First-principles data

| compound | symmetry | case | method | electronic DOS in a window of about ±0.4 eV centered on the Fermi energy [states/eV per atom] |
|---|---|---|---|---|
| V₅Mo₄ | I4/mmm | neutral Mo_V (next to 4 Mo and 4 V), supercell of 27 atoms | HSE06 | 0.737 |